{"formula": "Ge3Si3N8", "sg": "C2", "case": "+1% uniaxial strain along [100]", "xc": "DFT-PBE", "strain energy [meV atom⁻¹]": 1.053, "longitudinal stress in uniaxial tension (+) or compression (−) [GPa]": 3.311}
{"formula": "monoclinic AlInGa4P4As2", "sg": "Cm", "case": "+1% (100) biaxial strain", "xc": "GFN1-xTB (tight binding)", "strain energy [meV atom⁻¹]": 1.983, "direction-averaged in-plane stress σip (positive for tension) [GPa]": 1.369}
{"formula": "MnSiN2", "sg": "Pna21", "case": "-0.5% biaxial strain in the (010) plane", "xc": "PET-OMat-S (machine-learned potential)", "strain energy [meV atom⁻¹]": 0.497, "direction-averaged in-plane stress σip (positive for tension) [GPa]": -1.397}
{"formula": "SnSe (stannous selenide)", "case": "two-dimensional crystal, -1% in-plane biaxial strain", "xc": "PET-OMat-S (machine-learned potential)", "strain energy [meV atom⁻¹]": 1.631, "average in-plane stress σ2D (+ tensile, − compressive) [N/m]": -0.577}
{"formula": "tetragonal Bi2O2Se (bismuth oxyselenide)", "sg": "I4/mmm", "case": "+1.6% (110) biaxial strain", "xc": "PBEsol+D3", "remark": "doubtful: it includes the strain energy of another functional's geometry", "strain energy [meV atom⁻¹]": 9.366}
{"formula": "cubic NiO (nickelous oxide)", "sg": "Fm-3m", "case": "-2% (001) biaxial strain", "xc": "rigid-ion Morse (force field)", "remark": "not the ground state", "strain energy [meV atom⁻¹]": 9.744, "direction-averaged in-plane stress σip (positive for tension) [GPa]": -8.971}
{"formula": "rhombohedral ordered Mg0.5Zn0.5O", "sg": "R-3m", "case": "-0.8% (0001) biaxial strain", "xc": "PET-OMAD-S (machine-learned potential)", "strain energy [meV atom⁻¹]": 1.474, "direction-averaged in-plane stress σip (positive for tension) [GPa]": -3.119}
{"formula": "cubic ZnCr2Se4", "sg": "Fd-3m", "case": "-1.6% [111] uniaxial strain", "xc": "SevenNet-0 (machine-learned potential)", "strain energy [meV atom⁻¹]": 1.170, "longitudinal stress in uniaxial tension (+) or compression (−) [GPa]": -1.085}
{"formula": "monoclinic CoNiSi4", "sg": "C2/m", "case": "shear strain of +6.75% between the [010] and [001] directions", "xc": "PET-MAD-S 1.6 (machine-learned potential)", "strain energy [meV atom⁻¹]": 15.58, "τ_shear [GPa]": 5.768}
{"formula": "Ga3AlP4", "sg": "Cm", "case": "+2% biaxial strain in the (010) plane", "xc": "GFN1-xTB (tight binding)", "strain energy [meV atom⁻¹]": 7.679, "direction-averaged in-plane stress σip (positive for tension) [GPa]": 2.710}
{"formula": "rhombohedral Ti2CO", "sg": "R-3m", "case": "+1% (11-20) biaxial strain", "xc": "MACE-MPA-0 (machine-learned potential)", "strain energy [meV atom⁻¹]": 2.635, "direction-averaged in-plane stress σip (positive for tension) [GPa]": 4.082}
{"formula": "orthorhombic PdAuSn8", "sg": "C222", "case": "+1% (001) biaxial strain", "xc": "MACE-MPA-0 (machine-learned potential)", "strain energy [meV atom⁻¹]": 1.215, "direction-averaged in-plane stress σip (positive for tension) [GPa]": 0.754}
{"formula": "high quartz (silicon(IV) oxide)", "case": "-0.75% [1-100] uniaxial strain", "xc": "PET-OMAD-S (machine-learned potential)", "strain energy [meV atom⁻¹]": 0.282, "longitudinal stress in uniaxial tension (+) or compression (−) [GPa]": -0.871}
{"formula": "ordered Hf0.5Zr0.5O2", "case": "two-dimensional crystal, uniaxial ΔL/L0 = -1% along the in-plane direction orthogonal to a shortest lattice vector", "xc": "DFT-PBEsol", "strain energy [meV atom⁻¹]": 1.668, "uniaxial membrane stress (negative in compression) [N/m]": -1.629}
{"formula": "monoclinic Zr2CN", "sg": "C2/m", "case": "[010] axis strained by -2.4%, remaining dimensions unchanged", "xc": "DFT (LDA)", "remark": "doubtful", "strain energy [meV atom⁻¹]": 10.99}
{"formula": "tetragonal AsF5 (arsenic(V) fluoride)", "sg": "I4/m", "case": "-0.8% (001) biaxial strain", "xc": "SevenNet-0+D3(BJ) (machine-learned potential)", "strain energy [meV atom⁻¹]": 0.126, "direction-averaged in-plane stress σip (positive for tension) [GPa]": -0.179}